Simulation summary

Within r²SCAN, layered lithium niobite (metal: Li) is found to have a reduction limit against Li of 0.49 V, a capacity for Li of the first step of reduction of 610 mAh/g, an oxidation limit against Li of 2.05 V and a capacity for Li of the first step of oxidation of 203 mAh/g. β-divanadium pentoxide (metal: Li) was studied in r²SCAN+rVV10, where its reduction limit against Li equals 3.46 V and its capacity for Li of the first step of reduction equals 65 mAh/g.